First-principles data

Compound  Symmetry  Case  lab value  Theory  ΔH<sub>f</sub> [eV per atom]
LiKSe  P4/nmm, #129  -  -  r2SCAN+rVV10  -1.42
In2AlN3  Cmc21  -  -  r2SCAN  -0.57
Mn₂CeGe₄O₁₂  P4/nbm  -  -  r2SCAN  -2.16
CaAl<sub>2</sub>O<sub>7</sub>B<sub>2</sub>  R-3c, #167  -  -  r2SCAN  -3.07
alpha-zinc diphosphide  P4<sub>3</sub>2<sub>1</sub>2, #96  -  formation enthalpy -0.3513 eV/atom (tetragonal, 298 K)  r2SCAN+rVV10  -0.31
SnSc<sub>32</sub>Sr<sub>15</sub>O<sub>64</sub>  Fmm2, #42  -  -  r2SCAN  -3.58
Mg3BN3  P63/mmc  -  -  r2SCAN  -1.05
Ga<sub>2</sub>Sr<sub>3</sub>O<sub>6</sub>  R3, #146  -  -  r2SCAN  -2.63
CrBa<sub>2</sub>O<sub>5</sub>  C2/m, #12  -  -  r2SCAN  -2.63
BaAs<sub>3</sub>  C2/m, #12  -  -  HSE06  -0.72
Al<sub>4</sub>HfC<sub>4</sub>  P-3m1, #164  -  -  r2SCAN  -0.41
Zr12Nb4C15O  R3m  no spin  -  r2SCAN  -1.06